DFT results

| formula | symmetry | case | theory | remark | full width at half maximum of the emission band at 300 K for electron capture at charge +2 [eV] |
|---|---|---|---|---|---|
| SrMg3SiN4 | I41/a | N vacancy, site 16f at 0.05 0.08 0.2 | r2SCAN with HSE06 band edges | further charges may be stable | 0.60 |